r2SCAN gives the (0 0 1) FePt3Ga surface (space group C2/c, No. 15) (6.6 Å film) a vacuum work function of 4.98 eV.

HISS predicts that the neutral point defect V_Te (site 1 of 3) in Mo2Re2S5Te3 (space group Pm, No. 6) (48-atom cell) (remark: doubtful: the cells may differ in a second way, such as a distortion that only some of them made, so their differences needn't come from the stated change) has a density of states within about 0.4 eV of the Fermi energy of 0.158 states/eV per atom.

PBEsol predicts that the (1 0 0) Zn3SSeTe surface (space group Imm2, No. 44) (6.1 Å film) has a surface formation energy of 0.42 J/m².

r2SCAN gives Sc3Co2RhPt6 (space group C2/m) a volume per atom of 15.2 A^3/atom.

HSE06+D3 predicts that an atomically thin sheet of ZrS2IBr (space group P-1, No. 2) (2 layers) has an energy of cleavage of 0.17 J/m².

r2SCAN predicts that a sheet of V2Pt3S3Se7 (remark: doubtful) has an E_vac − E_CBM of 5.12 eV.

vdW-DF gives the (100) surface of Ti2W2CN (space group I-4m2) (6.3 Å film) a vacuum work function of 3.62 eV.

HSE06 gives the point defect Cl_O in La4O (space group R-3m, No. 166) (1 in 7) (remark: doubtful: it includes the strain energy of another functional's geometry) a substitutional energy of 1.79 eV.

mBEEF gives the (110) surface of Ni4Si (space group I4/m) (15.3 Å film) a vacuum work function of 4.44 eV.

PBEsol predicts that the (1 1 0) Ba2CaSeO6 surface (space group Fm-3m, No. 225) (11.5 Å film) has a surface formation energy of 1.20 J/m².

HSEsol predicts that the (110) surface of TaRhAl2 (space group P4/mmm) (4.1 Å film) has a vacuum work function of 4.39 eV.

PBEsol gives the neutral point defect V_Zn in Ca2LaZn2Ga2 (space group R-3m, No. 166) (28-atom cell, from the pure elements) a formation enthalpy of 1.36 eV.

HSE06+D3 predicts that an atomically thin sheet of gallium monochloride (space group C2/m, No. 12) (3 layers) has an energy of cleavage of 0.13 J/m².

r2SCAN+rVV10 gives the (1 0 1) SrAl2Te4 surface (space group P4/nbm, No. 125) (7.7 Å film) (remark: doubtful: it includes the strain energy of another functional's geometry) a surface formation energy of 0.60 J/m².

r2SCAN+D3(BJ) gives the point defect Na_Ta (site 2 of 2) in 4H(b)-tantalum diselenide (25% Na) a density of states within about 0.4 eV of the Fermi energy of 0.562 states/eV per atom.

PBEsol gives a film, in (001) orientation, of TiNiAl2 (about 12 Å thick (on the ordered crystal's own axes)) a density of states within about 0.2 eV of the Fermi energy of 0.798 states/eV per atom.

PBEsol predicts that the (1 1 0) NbRuNiAl surface (space group F-43m, No. 216) (6.4 Å film) has a surface formation energy of 2.10 J/m².

HSE06 predicts that the (001) surface of epsilon-Cu3Sn (space group Pmmn) (14.3 Å film) has a density of states within about 0.2 eV of the Fermi energy of 0.269 states/eV per atom.

v2-sregTM gives a neutral Sn-on-S antisite (next to 1 Nb and 2 Sn) in SnHfNb2S8 (space group P2/m) (24-atom cell) a density of states within about 0.4 eV of the Fermi energy of 0.364 states/eV per atom.

rVV10+SOC gives an atomically thin sheet of orthorhombic copper germanate (1 layer) (remark: not the ground state; doubtful) a maximum local spin moment of 0.000 μ_B.

PBEsol predicts that the (001) surface of RuH (space group Fm-3m) (11.9 Å film) has a surface formation energy of 2.04 J/m².

N12 predicts that a (010) film of CN (about 11 Å thick, with Ge for the outermost C) has a vacuum work function of 4.55 eV.

HISS+SOC predicts that an atomically thin sheet of GaBNP (space group C2/m, No. 12) (5 layers) has an ionisation energy of 6.16 eV.

PBEsol gives the point defect Zn_Ga (next to 1 P and 3 Sb) in InGa3P3Sb (space group P3m1, No. 156) (1 in 12) (remark: doubtful: the moment doesn't fit the electron count, so bands are partly filled on this k-mesh) a total magnetization of the cell of 0.587 μ_B and a maximum local spin moment of 0.065 μ_B.

HSE06 predicts that the (0 0 1) TiPt4 surface (space group Imma, No. 74) (14.0 Å film) has a computed band gap of 0.00 eV.

HISS+SOC gives the (0 1 0) In4GaP4Sb surface (space group Imm2, No. 44) (8.4 Å film) (remark: doubtful: it includes the strain energy of another functional's geometry) a surface formation energy of 0.66 J/m².

LDA gives the (001) surface of NaRhF6 (space group Fm-3m) (4.2 Å film) (remark: doubtful: it includes the strain energy of another functional's geometry) a surface formation energy of 0.23 J/m².

AM05 gives Nb2V4MoMn (space group Cmmm, No. 65) (remark: doubtful: it includes the strain energy of another functional's geometry) a mixing energy relative to Nb6MoMn and V6MoMn in the Cmmm structure of 45.30 meV per atom.

SCAN gives the point defect Ge_Ga in Ga2AlAs3 (space group I-4m2, No. 119) (under -1.2% of biaxial strain in the (001) plane, 1 in 10) (remark: doubtful: it includes the strain energy of another functional's geometry) a substitutional energy of 1.65 eV.

rev-vdW-DF2 predicts that the (101) surface of Hf2CN (space group I41/amd) (8.1 Å film) has a vacuum work function of 2.68 eV.

HSE12s predicts that the point defect Pb_In in HfPd2In (space group P4/mmm, No. 123) (under +1.6% of biaxial strain in the (001) plane (on the ordered crystal's own axes), 1 in 8) has a density of states within about 0.4 eV of the Fermi energy of 0.366 states/eV per atom.

r2SCAN-L predicts that the point defect Pd_Zn in kesterite copper zinc germanium sulfide (1 in 5) (remark: doubtful: the moment doesn't fit the electron count, so bands are partly filled on this k-mesh) has a total magnetization of the cell of 1.89 μ_B and a maximum local spin moment of 0.601 μ_B.